Computed values

Within rev-vdW-DF2, NH<sub>3</sub>(a) → NH<sub>2</sub>(a) + H(a) on Ru(0001) precovered with 1.3 hexafluoroacetylacetonato ligands/nm² (1.59 nm² cell, hfac: hexafluoroacetylacetonate) (remark: this method missed its lab check on clean surfaces' barriers; any barrier to entering the layer is left out) is found to have a transition-state level on the energy profile, with the gas-phase reactant as zero of -0.09 eV.

Within DLPNO-CCSD(T)/CBS//B3LYP-D4 plus ωB97M-V/SMD solvation, the aqueous reaction HOOCCOOH + Mo(O)2(OH)(OMo(O)2(OH)) → Mo(O)2(OH)(OC(O)(C(O)(OH))) + Mo(O)2(OH)2 (1 mol dm⁻³ in pure water, undissociated forms, no explicit solvent) (remark: checked against only a few measurements) is found to have a ΔG of reaction (25 °C) of 34.2 kJ/mol.

A defect pair of scandium on the zirconium site and tantalum on the zirconium site in monoclinic zirconia (most stable geometry for each charge state) was studied in r²SCAN (remark: the supercell may bias an open shell's anisotropy; not checked against measurements), where its strain derivative of the defect formation energy, dE_f/dε, for biaxial tension in the (001) plane, q = -1, E<sub>F</sub> at the VBM equals 34 meV/% and its linear coefficient of E<sub>f</sub>(ε) for uniaxial stress in the [100] direction, ε > 0 in tension, charge state -1, ε<sub>F</sub> at the VBM equals -29 meV/%.

Within HISS, a defect pair of sulfur on the oxygen site and an oxygen-site vacancy in wurtzite zinc oxide (total spin moment of 1 μB in the +1 charge state and 0 μB in the 0 charge state) (remark: one charge is never the lowest (negative U)) is found to have a ΔQ (+1/0) of 5.29 amu^½ Å and a largest shift in atomic position between the relaxed +1 and 0 charge states of 0.33 angstrom.